Simulation summary

Q: What does HSE06 (relaxed in HSE06) give for O_i in a-In-Ga-Zn-O (In:Ga:Zn = 4:1:1) (at a site where it rests at charge 0 as a peroxide ion, with O bonded to In at 2.32 Å, In at 2.35 Å, Zn at 2.49 Å, and O bonded to In at 2.24 Å, In at 2.27 Å, In at 2.62 Å, Fermi level at the conduction band minimum, against ½O2) (remark: a learned potential made the glass; not checked against measurements, and a related check on crystals missed; one site in one model; includes a lasting rearrangement of the glass)?
A: The formation energy (charge 0) is 0.50 eV, the formation energy (charge -1) is 0.36 eV and the formation energy (charge -2) is -0.73 eV.

Q: What does optB88-vdW//rev-vdW-DF2 give for dissociation of adsorbed HN(CH₃)₂ into N(CH₃)₂* and H* on Si-terminated t-MoSi₂(112) (tetragonal) (remark: not checked against measurements)?
A: The reaction energy (each species adsorbed separately) is -0.45 eV.

Q: What does HISS give for Au on Si's site next to interstitial H in diamond cubic Si (space group Fd-3m) (net spin 1 μB at charge -1 and 0 μB at charge -2) (remark: such barriers missed their lab check, and real ones can be far lower)?
A: The classical capture barrier from the configuration-coordinate curves (electron capture at charge -1) is 0.00 eV, the Marcus capture barrier (electron capture at charge -1) is 0.00 eV and the Marcus capture barrier (hole capture at charge -2) is 1.71 eV.

Q: What does ωB97M-V/SMD//B3LYP-D4 give for the SiON wet-etch step in which HF and H₃O⁺ jointly cleave the Si-O bond of the model cluster Si(OSiH₃)₂(NH₂)-OSiH₃ in water (associative reaction path, 1 M etchant as a preformed complex, 3 added explicit waters) (remark: this method missed its lab check; the change with temperature is unreliable; probably overstates the barrier, as another protonated group would leave first)?
A: The Gibbs energy barrier at 80 °C (largest rise from the reactants or any minimum reached first) is 39.0 kJ/mol and the log10 of the Eyring rate per bond in s⁻¹ (80 °C, 1 mol/L of preassociated etchant) is 7.1.

Task: estimate the r2SCAN+rVV10 result for one Cl2 molecule in Si₂₈B₆P₄O₇₅ model of BPSG with three B and two P for every 14 Si (energetically preferred site in one glass model, centered 2.94 Å from the nearest atom of the unperturbed network, closest approach Cl–O at 2.81 Å, guest at rest) (remark: the glass is a bond-switching model).
Answer: Bader charge of the molecule -0.02 e, bond length in the molecule 1.995 Å, largest displacement of an atom of the glass 0.15 Å and strain energy of the glass 0.06 eV

Task: estimate the PBEsol on r2SCAN+rVV10 geometries result for perovskite SrTiO₃ with 2 substitutional Ga_Ti and 1 V_O in 4 formula units (lowest arrangement found, stress-free, space group Amm2, pseudocubic axes a ≤ b ≤ c) (remark: this method missed its lab check).
Answer: optical permittivity along a 4.79, optical permittivity along b 5.05 and optical permittivity along c 4.60

Q: What does optB88-vdW//rev-vdW-DF2 give for *CHCC → *CCC + *H on the Al/Co-terminated CoAl(110) facet (remark: the same calculation in rev-vdW-DF2 missed its lab check; the program warned about an electronic state)?
A: The activation barrier from the adsorbed reactant is 0.75 eV.

Task: estimate the DD-PBE0 on HSE06 geometries result for Ge on Hf's site in HfZrO4 (space group Pc) (polar orthorhombic phase, Hf and Zr in alternate (001) planes, charge -1, spin 1/2, about C1 symmetry, nucleus: Ge with 3 O at 1.85 to 1.93 Å, part of the defect and with the most spin) (remark: this charge is never the stable one; the sign means little, as η is near 1).
Answer: quadrupole coupling eQVzz/h of ⁷³Ge -28.0 MHz

Q: What does r2SCAN+rVV10 give for one CH4 molecule in Si₃₂P₄O₇₄ model of phosphosilicate glass with one phosphorus atom per eight silicon atoms (remark: not checked against measurements; the glass is a bond-switching model; in some cells the gas only turns or shifts at the saddle, or counted from a lower form of the glass, or one of the path's saddles is unconfirmed, so the barrier may be too low)?
A: The barrier to permeation (highest point of the easiest path through the glass, relative to the free gas, median over 5 cells) is 1.24 eV, the barrier to permeation with zero-point energy (highest point of the easiest path through the glass, relative to the free gas, median over 5 cells) is 1.34 eV, the barrier to diffusion (highest point of the easiest path through the glass, relative to the lowest site, median over 5 cells) is 1.55 eV and the barrier to diffusion with zero-point energy (highest point of the easiest path through the glass, relative to the lowest site, median over 5 cells) is 1.58 eV.

Task: estimate the scalar-relativistic MP2 result for an isolated neutral In–Ir atom pair (lowest state found, E(AB) − E(A) − E(B)) (remark: not checked against measurements).
Answer: interaction energy (0.9 Å apart) 465.1 eV and interaction energy (1 Å apart) 293.5 eV

Task: estimate the rev-vdW-DF2//r2SCAN+rVV10 result for H2 adsorbed on a full inhibitor layer of pyridine (bound by pyridine → C5H4N* + ½ H2; 4.5 per nm²) on bare TiN(100) (1.78 nm² cell) (remark: r2SCAN+rVV10 missed its lab check on layers' densities and losses).
Answer: molecular adsorption energy (negative if bound) -0.12 eV

Q: What does optB88-vdW//rev-vdW-DF2 give for the dissociation of adsorbed Co(PF₃) into adsorbed Co and adsorbed PF₃ on the Si-terminated CoSi₂(111) surface (remark: the same calculation in rev-vdW-DF2 missed its lab check; the barrier may be too low, as DFT didn't follow the whole path)?
A: The activation barrier from the adsorbed reactant is 1.73 eV.

Q: What does HSE06 give for a vacancy of O next to a vacancy of O in HfSiO4 (space group I41/amd) (charge -1, spin 1/2, about C1 symmetry, nucleus: Si with 3 O at 1.69 to 1.70 Å, 3.02 Å from the atom with the most spin) (remark: this charge is never the stable one)?
A: The net spin on the atom (in its Voronoi cell) is 0.089 electrons, the net s spin on the atom (in its PAW sphere) is -0.008 electrons, the net p spin on the atom (in its PAW sphere) is 0.004 electrons and the net d spin on the atom (in its PAW sphere) is 0.012 electrons.

Task: estimate the HSE06 on r2SCAN geometries result for 4H-SiC (P63mc) doped with arsenic to 1.3×10²¹ cm⁻³ (2.78% of the silicon sites) (periodic supercell, dopant charge state q = 0, k site next to 4 C, undoped r2SCAN cell parameters, site point group 3m, SOC not included) (remark: not checked against measurements; another form is close in energy, and other methods may prefer it).
Answer: number of free electrons per dopant 1

Task: estimate the r2SCAN+rVV10 result for the reaction Ru(EtCp)(dmpd) → C14H19Ru* + H* (by C-H scission; Ru(EtCp)(dmpd) = (2,4-dimethylpentadienyl)(ethylcyclopentadienyl)ruthenium) at a full inhibitor layer of trimethoxy(propyl)silane (bound by Si(nPr)(OMe)3 → SiC6H15O3* + ½ H2; 1.9 per nm²) on Ru (0001), bare (simulation cell cross-section 1.57 nm²) (remark: an unconfirmed saddle).
Answer: Bader charge of the reacting Ru atom at the transition state 0.05 e, Bader charge of the reacting C atom at the transition state -0.14 e and Bader charge of the reacting H atom at the transition state -0.16 e

Q: What does PBEsol give for C on O's site in a stack of orthorhombic Hf0.5Zr0.5O2 between W(001) electrodes with 6.0 more O per nm² (interface 1, first electrode layer from the oxide, 1 tungsten and 2 zirconium neighbours, N = 7.5×10¹³ cm⁻²) (remark: one site in one model; the defect moves or rebonds away from this site)?
A: The Bader charge of the C atom is -1.35 e.